Formula  Space group  Case  Method  Remark  Result
SeF4  P212121  -  HSE06  -  theoretical bandgap energy 6.11 eV
Hf3Cu4Si2  P-62m  -  GGA-PBEsol  -  atomic volume 14.7 A^3/atom
Rb2Na16Ba  R3m  -  r2SCAN+rVV10  -  heat of formation 0.02 eV/atom
Ti4GaN2  Cmcm  -  r²SCAN  -  magnetization M 0.00 Bohr magnetons per atom
K5CuSb2  R-3m  -  r²SCAN  -  shear modulus 6 GPa; Young's modulus (Y) 15 GPa
MgZnSi2As4  I-4  -  r²SCAN  -  theoretical direct band gap 1.49 eV
Zr2C (dizirconium carbide)  Pn-3m  treated as non-magnetic  r²SCAN  -  atomic volume 20.2 A^3/atom
(110) YNiSi2 surface  Cmcm  treated as non-magnetic  r²SCAN  -  vacuum work function 3.25 eV
Hf2ZrO  Cc  -  r²SCAN  69% if the elements aren't told apart  Wulff area fraction of the main facet family 24 %
MgCdZn2S4  I-42m  (001) surface  r²SCAN  -  specific surface energy 0.70 J m-2
Al31VO48  R3  -  r²SCAN  -  heat of formation -3.28 eV/atom
CuMg24Ni7O32  P4/mmm  -  r2SCAN+U  -  magnetization M 0.02 Bohr magnetons per atom